Calculated properties

We ran r2SCAN+rVV10 on CdHgTe2 (R3m) and found that its calculated minimum vertical band gap is 0.155 eV.
We ran r2SCAN on Li2CdTi6C3 (Cm, monoclinic) (remark: doubtful) and found that its volume per atom is 15 Å3/atom.
When V3Mo5 (P4/mmm, tetragonal) is calculated with PBEsol, the C33 is 456.6 GPa, the C44 is 78.69 GPa, the Poisson's ratio (Hill) is 0.320, the polycrystalline longitudinal sound velocity is 6.549 km s⁻¹, the polycrystalline shear wave velocity is 3.370 km s⁻¹ and the elastic-constant Debye temperature TD is 462.4 K.
When InAl2NP2 (P3m1) is calculated with PET-OMat-S (machine-learned potential), the Hill-averaged shear modulus GH is 46.48 GPa, the E_Hill is 118.6 GPa, the C11 is 162.5 GPa, the C12 is 55.27 GPa, the C13 is 43.88 GPa and the C33 is 184.9 GPa.
We ran HSE06 on BaAgBiSe3 (P21/m, monoclinic) and found that its calculated electronic band gap is 1.5 eV.
We ran HSE06 on PbSnSSe (R3m) (+2.4% biaxial strain in the (0001) plane) (remark: doubtful: the cells may differ in a second way, such as a distortion that only some of them made, so their differences needn't come from the stated change) and found that its calculated minimum vertical band gap is 0.386 eV.
When Rh2NiZn4 (I4/mmm, tetragonal) is calculated with PBEsol, the volume per atom is 14 Å3/atom.
When CsK2Rb2F5 (C2/m, monoclinic) (uniaxially strained by -2% along [001]) is calculated with r2SCAN, the volume per atom is 22 Å3/atom.
When CoTeI (Pmmn, orthorhombic) (uniaxially strained by +1.6% along [100]) is calculated with HSE06, the density of electronic states g(E) within roughly 0.2 eV on either side of the Fermi level is 0.200 states/eV per atom.
When CrRh (Pmma, orthorhombic) (at a pressure of 6 GPa) is calculated with r2SCAN, the density of electronic states g(E) within roughly 0.2 eV on either side of the Fermi level is 0.976 states/eV per atom and the mean Fermi velocity ⟨vF⟩ is 3.669 10⁵ m/s.
When SnSi2O6 (Ima2, orthorhombic) is calculated with MS0 (remark: doubtful: it includes the strain energy of another functional's geometry), the heat of formation is -2.4 eV/atom.
When CdHfAs2 (R-3m) is calculated with r2SCAN, the minimum optical phonon frequency ω_min at the Γ point (imaginary modes negative) is 58.12 cm⁻¹.